With hybrid DFT (HSE06), we obtain for iron replacing silicon (Fe(Si)) in β-Si3N4 (charge 0, spin 2, about Cs symmetry, nucleus: N with 3 Si at 1.73 to 1.74 Å, 4.45 Å from the atom with the most spin) (remark: the ground state is unsure) a principal ¹⁴N hyperfine value (smallest in size) of -0.11 MHz, a principal ¹⁴N hyperfine value (middle in size) of -0.19 MHz, a principal ¹⁴N hyperfine value (largest in size) of -1.15 MHz and a core-polarization part of the isotropic ¹⁴N hyperfine coupling of 0.34 MHz.